First-principles data

Q: What does mBEEF give for Cd5SSe2Te3Zn [Cm] (remark: doubtful: it includes the strain energy of another functional's geometry)?
A: The energy of mixing from Cd5ZnS4Se2 and Cd5ZnTe4Se2 in the Cm structure is 10.72 meV/atom.

Task: estimate the MACE-MPA-0+D3(BJ) (machine-learned potential) result for Ca6SSe4 [C2].
Answer: energy of formation -1.90 eV per atom

Task: estimate the DFT-LDA result for LiLuNiSn [F-43m] (+1% biaxial strain in the (001) plane).
Answer: volume 15.8 Å³ per atom

Task: estimate the GGA-PBEsol result for OsGaAl [I4mm].
Answer: volume 13.8 Å³ per atom